DFT results

| Formula | Symmetry | Theory | Au–neighbour distance averaged over the 6 closest atoms [angstrom] |
|---|---|---|---|
| Ni6CuInAu4 | Pmm2 | GGA-PBEsol | 2.531 |
| Zr<sub>3</sub>Cu<sub>2</sub>Au<sub>2</sub>Pb<sub>2</sub> | Amm2, no. 38 | GGA-PBEsol | 2.742 |